* (-111) facet of monoclinic HfO2, bare before replacement of O by 2 F at 1.5 nm⁻², recoil ejection of HfF from the surface, kick along the outward normal to the group HfF as a whole with ligands that it shared with its neighbours, which has 6 Hf-O and 1 F-Hf bonds to the surface and whose Hf lies 1.93 Å below the highest atom, 1.31 nm² cell at 0 K, one trajectory after a recoil of 25.41 eV, the departing fragment being the kicked atoms with any ligands that hung on them, less any that have broken away: r²SCAN molecular dynamics height of the departing fragment above its starting position at 90.25 fs 3.52 Å, height of the departing fragment above its starting position at 108.13 fs 4.01 Å, height of the departing fragment above its starting position at 130.89 fs 4.52 Å, height of the departing fragment above its starting position at 155.18 fs 5.04 Å, height of the departing fragment above its starting position at 177.11 fs 5.51 Å, height of the departing fragment above its starting position at 205.31 fs 6.04 Å
* initially bare W(110), then modified (added H: 21.2 per nm²), recoil ejection of WH from the surface, kick along the outward normal to the group WH as a whole with ligands that it shared with its neighbours, which has 10 W-W, 3 W-H and 1 H-W bonds to the surface and whose W lies 1.21 Å below the highest atom, 0.85 nm² cell at 0 K, one trajectory after a recoil of 10.95 eV, the departing fragment being the kicked atoms with any ligands that hung on them, less any that have broken away: r²SCAN molecular dynamics height of the departing fragment above its starting position at 200.99 fs 3.51 Å, height of the departing fragment above its starting position at 295.12 fs 4.00 Å